* α-cristobalite SiO2(101) with a single-silanol density of 4.9 nm⁻², reaction O-H* + B(NMe2)3 → O-B(NMe2)2* + HNMe2 (first ligand exchange), 1.63 nm² supercell: rev-vdW-DF2//r2SCAN+rVV10 (remark: not checked against measurements) reactant adsorption energy (negative if bound) -0.75 eV, energy of reaction ΔE_r (reactants and products both separated) -0.38 eV, reaction energy ΔE at the best site sampled, with reactants and products at infinite separation -0.64 eV, reaction energy from isolated reactants to adsorbed products (before desorption) -0.57 eV, energy change on desorption of the product molecule (adsorbed → gas) 0.20 eV
* Si(110), with one H on each top Si atom, etch step (*Si)(*SiH)2SiCl + HF(g) → (*Si)(*SiH)SiClF + *SiH2 (HF breaking the Si-Si chain bond), 1.25 nm² cell: HSE06-D3(BJ)//r2SCAN+rVV10 with a CCSD(T) cluster correction (remark: not checked against measurements) reactant adsorption energy (negative if bound) -0.17 eV, relative energy of the product (separated reactants = 0) 0.27 eV
* β-Si3N4(0001) slab with 6.0 NH2 and 6.0 NH surface sites per nm², reaction N-H* + AlMeCl2 → N-AlCl2* + CH4 (first ligand exchange), 1.50 nm² supercell: rev-vdW-DF2//r2SCAN+rVV10 (remark: not checked against measurements) reactant adsorption energy (negative if bound) -1.91 eV, energy of reaction ΔE_r (reactants and products both separated) -1.26 eV, reaction energy ΔE at the best site sampled, with reactants and products at infinite separation -2.32 eV, reaction energy from isolated reactants to adsorbed products (before desorption) -1.40 eV, energy change on desorption of the product molecule (adsorbed → gas) 0.14 eV
* (2×1) Ge(100) with one hydrogen atom chemisorbed on each atom of the surface dimers, etch step (*Ge)2(*GeH)Ge• + CH3Cl(g) → (*Ge)2(*GeH)GeCl + CH3(g) (the dangling bond taking Cl from CH3Cl), 1.28 nm² surface cell: HSE06-D3(BJ)//r2SCAN+rVV10 with a ωB97M-V cluster correction (remark: not checked against measurements) reactant adsorption energy (negative if bound) -0.28 eV, energy of reaction for infinitely separated reactants and products -0.01 eV, reaction energy from separated reactants to adsorbed products -0.06 eV, energy required to desorb the volatile reaction product 0.05 eV
* bilayer-stepped 4H-SiC(0001), otherwise H-saturated, reaction SiF4(g) → SiF3* + F* (dissociative adsorption; SiF3 goes to the C atom and F to the Si atom) at an atom of a step's edge and the lower terrace's nearest (bare C and bare Si), 2.62 nm² surface cell: RPBE//r2SCAN+rVV10 (remark: not checked against measurements) adsorption energy before reaction (negative if bound) 0.13 eV, product energy referenced to the separated reactants -2.19 eV
* OH-functionalized amorphous HfO2 (6.7 groups/nm²), reaction O-H* + TiCl4 → O-TiCl3* + HCl (first ligand exchange), 1.19 nm² supercell: r2SCAN+rVV10 (remark: not checked against measurements; one patch of a glass that a learned potential made) reactant adsorption energy (negative if bound) -2.14 eV, energy of reaction ΔE_r (reactants and products both separated) -0.75 eV, reaction energy ΔE at the best site sampled, with reactants and products at infinite separation -1.48 eV